r²SCAN gives NaLiTcO4 in Cmcm an electron density of states mass of 17 m_e, an effective density of conduction states at 300 K of 1.8e+21 per cm³, a distance to the next conduction band of its spin of 0.39 eV, a hole mass of 20 m_e, a hole density of states mass of 25 m_e and an effective density of valence states at 300 K of 3.2e+21 per cm³.
r²SCAN+rVV10 predicts that ordered RbI0.75Br0.25 in Cmmm has an electron density of states mass of 0.35 m_e, an effective density of conduction states at 300 K of 5.2e+18 per cm³, a distance to the next conduction band of 0.71 eV, a hole mass of 3.8 m_e, a hole density of states mass of 4.0 m_e and an effective density of valence states at 300 K of 2e+20 per cm³.
r²SCAN gives LaPdF7 in P21/c an electron density of states mass of 17 m_e, an effective density of conduction states at 300 K of 1.8e+21 per cm³, a distance to the next conduction band of 0.00 eV, a hole mass of 7.5 m_e, a hole density of states mass of 13 m_e and an effective density of valence states at 300 K of 1.2e+21 per cm³.
r²SCAN gives Ac3O4I in P4/mmm an electron density of states mass of 0.44 m_e, an effective density of conduction states at 300 K of 7.3e+18 per cm³, a distance to the next conduction band of 1.27 eV, a hole mass of 2.1 m_e, a hole density of states mass of 8.4 m_e and an effective density of valence states at 300 K of 6.1e+20 per cm³.
r²SCAN+rVV10 predicts that C6H8N2O3S in P2_1/c has an electron density of states mass of 7.8 m_e, an effective density of conduction states at 300 K of 5.5e+20 per cm³, a distance to the next conduction band of 0.00 eV, a hole mass of 6.5 m_e, a hole density of states mass of 8.2 m_e and an effective density of valence states at 300 K of 5.9e+20 per cm³.
r²SCAN+U+rVV10 predicts that HgCrBr3 in R-3 has an electron density of states mass of 6.3 m_e, an effective density of conduction states at 300 K of 4e+20 per cm³, a distance to the next conduction band of its spin of 0.00 eV, a distance to the conduction bottom of the other spin of 1.24 eV, a hole mass of 0.64 m_e and a hole density of states mass of 0.78 m_e.
r²SCAN+rVV10 predicts that Rb3CeAc2Se6 in C2/m has an electron density of states mass of 15 m_e, an effective density of conduction states at 300 K of 1.4e+21 per cm³, a distance to the next conduction band of its spin of 0.00 eV, a distance to the conduction bottom of the other spin of 0.17 eV, a hole density of states mass of 19 m_e and an effective density of valence states at 300 K of 2.1e+21 per cm³.
r²SCAN gives Li2CdZrSe4 in P2/m an electron density of states mass of 1.1 m_e, an effective density of conduction states at 300 K of 2.9e+19 per cm³, a distance to the next conduction band of 1.06 eV, a hole mass of 0.63 m_e, a hole density of states mass of 1.6 m_e and an effective density of valence states at 300 K of 5e+19 per cm³.
r²SCAN+rVV10 predicts that RbInSnCl6 in P312 has an electron density of states mass of 1.1 m_e, an effective density of conduction states at 300 K of 2.8e+19 per cm³, a distance to the next conduction band of 0.85 eV, a hole mass of 9.7 m_e, a hole density of states mass of 9.9 m_e and an effective density of valence states at 300 K of 7.8e+20 per cm³.
r²SCAN predicts that TlLa2SbO7 in Imma has an electron density of states mass of 0.40 m_e, an effective density of conduction states at 300 K of 6.3e+18 per cm³, a distance to the next conduction band of 1.95 eV, a hole mass of 1.2 m_e, a hole density of states mass of 1.4 m_e and an effective density of valence states at 300 K of 4.1e+19 per cm³.
r²SCAN+U gives BiVSbO6 in C2/c an electron density of states mass of 3.4 m_e, an effective density of conduction states at 300 K of 1.6e+20 per cm³, a distance to the next conduction band of its spin of 0.00 eV, a distance to the conduction bottom of the other spin of 0.62 eV, a hole mass of 1.6 m_e and a hole density of states mass of 0.99 m_e.
r²SCAN gives Ca2EuSbO6 in Pc an electron density of states mass of 13 m_e, an effective density of conduction states at 300 K of 1.2e+21 per cm³, a distance to the next conduction band of its spin of 0.00 eV, a distance to the conduction bottom of the other spin of 3.81 eV, a hole mass of 12 m_e and a hole density of states mass of 8.3 m_e.
r²SCAN+rVV10 gives Tl3Ge2Br2Cl5 in I4/mmm an electron density of states mass of 1.1 m_e, an effective density of conduction states at 300 K of 2.8e+19 per cm³, a distance to the next conduction band of 0.00 eV, a hole mass of 0.19 m_e, a hole density of states mass of 0.49 m_e and an effective density of valence states at 300 K of 8.6e+18 per cm³.
r²SCAN+rVV10 predicts that KSmSiSe4 in P2_1 has an electron density of states mass of 2.2 m_e, an effective density of conduction states at 300 K of 7.9e+19 per cm³, a distance to the next conduction band of 0.39 eV, a hole mass of 0.90 m_e, a hole density of states mass of 2.3 m_e and an effective density of valence states at 300 K of 8.7e+19 per cm³.
r²SCAN+rVV10 gives NH4La(C2O4)(SO4)·H2O in P21/c an electron density of states mass of 5.1 m_e, an effective density of conduction states at 300 K of 2.9e+20 per cm³, a distance to the next conduction band of 0.00 eV, a hole mass of 19 m_e, a hole density of states mass of 14 m_e and an effective density of valence states at 300 K of 1.4e+21 per cm³.
r²SCAN+U gives CoPO4 in I-4 an electron density of states mass of 8.9 m_e, an effective density of conduction states at 300 K of 6.7e+20 per cm³, a distance to the next conduction band of its spin of 0.88 eV, a hole mass of 4.2 m_e, a hole density of states mass of 4.3 m_e and an effective density of valence states at 300 K of 2.2e+20 per cm³.